Calculated properties

Formula; Space group; Method; Result
WRuRhIr intermetallic; Pmmm, orthorhombic; DFT (r2SCAN); "tungsten 5d occupation number per atom 4.7; centre of gravity of the occupied W 5d states with respect to the Fermi energy -3.78 eV; ruthenium 4d occupation number per atom 7.2; centre of gravity of the occupied Ru 4d states with respect to the Fermi energy -3.13 eV; rhodium 4d occupation number per atom 8.1; centre of gravity of the occupied Rh 4d states with respect to the Fermi energy -3.53 eV"
CaNi4P2; R-3m; DFT (r2SCAN); "nickel 3d occupation number per atom 8.9; centre of gravity of the occupied Ni 3d states with respect to the Fermi energy -2.25 eV; phosphorus 3p occupation number per atom 4.1; centre of gravity of the occupied P 3p states with respect to the Fermi energy -4.91 eV"
CsAlGeO4; Imm2, orthorhombic; DFT (r2SCAN); "germanium 4p occupation number per atom 1.0; centre of gravity of the occupied Ge 4p states with respect to the top of the valence band -3.95 eV; oxygen 2p occupation number per atom 5.2; centre of gravity of the occupied O 2p states with respect to the top of the valence band -1.91 eV"
Sc3CoAl3Sn2 intermetallic; P-62m, hexagonal; DFT (r2SCAN); "scandium 3d occupation number per atom 1.9; centre of gravity of the occupied Sc 3d states with respect to the Fermi energy -2.09 eV; cobalt 3d occupation number per atom 8.0; centre of gravity of the occupied Co 3d states with respect to the Fermi energy -1.90 eV; aluminum 3p occupation number per atom 2.4; centre of gravity of the occupied Al 3p states with respect to the Fermi energy -3.70 eV"
Fe8Sn; I4/mmm; DFT (r2SCAN); "iron 3d occupation number per atom 6.8; centre of gravity of the occupied Fe 3d states with respect to the Fermi energy -2.68 eV; tin 5s occupation number per atom 1.5; centre of gravity of the occupied Sn 5s states with respect to the Fermi energy -8.85 eV; tin 5p occupation number per atom 3.4; centre of gravity of the occupied Sn 5p states with respect to the Fermi energy -4.37 eV"
Cs3Tl2Br5Cl2; I4/mmm; r2SCAN+rVV10; "cesium 5p occupation number per atom 6.0; centre of gravity of the occupied Cs 5p states with respect to the Fermi energy -8.24 eV; thallium 6s occupation number per atom 1.5; centre of gravity of the occupied Tl 6s states with respect to the Fermi energy -5.30 eV; thallium 6p occupation number per atom 1.3; bromine 4p occupation number per atom 5.4"
Rh2AgSn2 intermetallic; P4/mbm, tetragonal; DFT (r2SCAN); "tin 5p occupation number per atom 2.7; centre of gravity of the occupied Sn 5p states with respect to the Fermi energy -4.11 eV"
silver indium titanium telluride (Ag3InTiTe4); P-43m, cubic; r2SCAN+rVV10; "silver 4d occupation number per atom 9.9; centre of gravity of the occupied Ag 4d states with respect to the top of the valence band -3.96 eV; indium 5s occupation number per atom 1.8; centre of gravity of the occupied In 5s states with respect to the top of the valence band -3.33 eV; indium 5p occupation number per atom 1.2; titanium 3d occupation number per atom 2.9"
MgCr2Al10 intermetallic; Cmcm, orthorhombic; DFT (r2SCAN); "chromium 3d occupation number per atom 5.4; centre of gravity of the occupied Cr 3d states with respect to the Fermi energy -2.08 eV; aluminum 3p occupation number per atom 2.2; centre of gravity of the occupied Al 3p states with respect to the Fermi energy -3.93 eV"
C12H18F4O6; P21212, orthorhombic; r2SCAN+rVV10; "carbon 2p occupation number per atom 2.6; centre of gravity of the occupied C 2p states with respect to the top of the valence band -4.34 eV; hydrogen 1s occupation number per atom 0.7; centre of gravity of the occupied H 1s states with respect to the top of the valence band -4.14 eV; oxygen 2p occupation number per atom 4.6; centre of gravity of the occupied O 2p states with respect to the top of the valence band -3.09 eV"
Ti4SiBi2; I4/mcm; DFT (r2SCAN); "titanium 3d occupation number per atom 3.0; centre of gravity of the occupied Ti 3d states with respect to the Fermi energy -1.46 eV; silicon 3p occupation number per atom 3.1; centre of gravity of the occupied Si 3p states with respect to the Fermi energy -3.74 eV; bismuth 6s occupation number per atom 1.7; centre of gravity of the occupied Bi 6s states with respect to the Fermi energy -11.28 eV"
lanthanum gold silicide (La3Au4Si4); Immm, orthorhombic; DFT (r2SCAN); "lanthanum 5d occupation number per atom 2.3; centre of gravity of the occupied La 5d states with respect to the Fermi energy -2.87 eV; lanthanum 4f occupation number per atom 0.2; centre of gravity of the occupied La 4f states with respect to the Fermi energy -2.20 eV; gold 5d occupation number per atom 9.5; centre of gravity of the occupied Au 5d states with respect to the Fermi energy -5.12 eV"
Mn2CoSn; Imm2; DFT (r2SCAN); "tin 5p occupation number per atom 3.4; centre of gravity of the occupied Sn 5p states with respect to the Fermi energy -4.16 eV"
zirconium antimonide (ZrSb); P63/mmc, hexagonal; r2SCAN+rVV10; "zirconium 4d occupation number per atom 3.2; centre of gravity of the occupied Zr 4d states with respect to the Fermi energy -2.61 eV; antimony 5s occupation number per atom 1.5; centre of gravity of the occupied Sb 5s states with respect to the Fermi energy -10.11 eV; antimony 5p occupation number per atom 3.7; centre of gravity of the occupied Sb 5p states with respect to the Fermi energy -3.43 eV"
Ba6Pt2AsI3; C2/m; r2SCAN+rVV10; "arsenic 4p occupation number per atom 5.0; centre of gravity of the occupied As 4p states with respect to the Fermi energy -1.99 eV; iodine 5p occupation number per atom 5.7; centre of gravity of the occupied I 5p states with respect to the Fermi energy -4.98 eV"
LaYPd3 intermetallic; Cmcm, orthorhombic; DFT (r2SCAN); "palladium 4d occupation number per atom 9.3; centre of gravity of the occupied Pd 4d states with respect to the Fermi energy -3.13 eV"
platinum indium silicide (Pt7InSi2); I4/mmm, tetragonal; DFT (r2SCAN); "platinum 5d occupation number per atom 9.0; centre of gravity of the occupied Pt 5d states with respect to the Fermi energy -3.67 eV; indium 5s occupation number per atom 1.1; centre of gravity of the occupied In 5s states with respect to the Fermi energy -6.74 eV; indium 5p occupation number per atom 2.1; centre of gravity of the occupied In 5p states with respect to the Fermi energy -4.58 eV"
Cr3Rh4Ga; I4/mmm; DFT (r2SCAN); "gallium 4p occupation number per atom 2.3; centre of gravity of the occupied Ga 4p states with respect to the Fermi energy -3.71 eV"
thallium copper bromide (Tl2CuBr4); P4/mmm, tetragonal; r2SCAN+U+rVV10; "thallium 6s occupation number per atom 2.0; centre of gravity of the occupied Tl 6s states with respect to the top of the valence band -3.46 eV; thallium 6p occupation number per atom 0.8; copper 3d occupation number per atom 9.5; centre of gravity of the occupied Cu 3d states with respect to the top of the valence band -3.71 eV; bromine 4p occupation number per atom 5.4"
scandium hafnium germanide (Sc2HfGe2); P4/mbm, tetragonal; DFT (r2SCAN); "scandium 3d occupation number per atom 1.9; centre of gravity of the occupied Sc 3d states with respect to the Fermi energy -1.59 eV; hafnium 5d occupation number per atom 3.0; centre of gravity of the occupied Hf 5d states with respect to the Fermi energy -1.53 eV; germanium 4s occupation number per atom 1.4; centre of gravity of the occupied Ge 4s states with respect to the Fermi energy -8.67 eV"
CaTiO(PO4); C2/c, monoclinic; r2SCAN+U; "titanium 3d occupation number per atom 2.1; centre of gravity of the occupied Ti 3d states with respect to the top of the valence band -2.89 eV; phosphorus 3p occupation number per atom 1.0; centre of gravity of the occupied P 3p states with respect to the top of the valence band -7.87 eV; oxygen 2p occupation number per atom 5.1; centre of gravity of the occupied O 2p states with respect to the top of the valence band -5.18 eV"
potassium cobalt platinum oxide (K2CoPt2O6); C2/m, monoclinic; r2SCAN+U; "oxygen 2p occupation number per atom 5.0; centre of gravity of the occupied O 2p states with respect to the top of the valence band -3.51 eV"
Sr2Au6GeSi; Pmmn; DFT (r2SCAN); "silicon 3p occupation number per atom 3.4; centre of gravity of the occupied Si 3p states with respect to the Fermi energy -4.26 eV"
barium strontium gold antimonide (BaSrAu2Sb2); P-3m1, trigonal; r2SCAN+rVV10; "antimony 5p occupation number per atom 4.4; centre of gravity of the occupied Sb 5p states with respect to the Fermi energy -2.99 eV"